Calculated properties

Cu3Zr3O in #227 was studied in DFT (r2SCAN), where its density ρ equals 7.71 g/cm^3, its decomposition energy (negative if stable) equals 52 meV/atom, its cohesion energy equals 5.43 eV/atom and its N(E_F) equals 0.74 per eV per atom.
Within DFT (r2SCAN), In2SeS2 in #141 (without spin polarization) is found to have a density ρ of 4.83 g/cm^3 and a cohesion energy of 3.37 eV/atom.
Ba3Sc2MoO9 in P-3m1 was studied in hybrid DFT (HSE06), where its calculated band gap equals 3.16 eV.
GaAsSe3 in #36 was studied in r²SCAN+rVV10, where its calculated direct gap E_g^dir equals 1.61 eV.
NbTi2Si in #63 was studied in DFT (r2SCAN), where its incompressibility equals 157 GPa.
A dilute Si dopant in Nb5ZrC5 in #12 was studied in DFT (r2SCAN), where its solution energy of Si on the C site equals 2.02 eV, its enthalpy of solution of Si substituting for C at the solubility limit equals 3.51 eV and its volume change per Si atom substituting for C equals 12.2 Å³.
InSbS in #12 was studied in G0W0 from r²SCAN (with r²SCAN's spin-orbit coupling added), where its calculated minimum direct band gap (G0W0+SOC) equals 1.95 eV and its calculated ΔE_g (direct minus fundamental, SOC-corrected G0W0) equals 0.36 eV.
cadmium telluride was studied in a search for surface states (r²SCAN+rVV10), where its calculated extent of unoccupied surface states into the band gap equals 0.00 eV, its calculated extent of occupied surface states into the band gap equals 0.00 eV and its calculated total extent of surface states into the band gap equals 0.00 eV.
In2Ag2GeS6 in #9 was studied in the study of doping limits (r²SCAN, against HSE06's band edges), where its n-type pinning energy below the CBM equals 0.18 eV and its p-type Fermi level limit above E_v equals 0.70 eV.
Within r²SCANh, Nb16CdCa7O32 in #8 is found to have a mean atomic volume of 12.5 Å3/atom.
molybdenum disulfide in #187 was studied in rev-vdW-DF2, where its energy cost of exfoliation per unit area (ΔE_exf) equals 23.11 meV Å⁻².
ZnRhY2 in #11 was studied in DFT (r2SCAN), where its mean atomic volume equals 22.3 Å3/atom.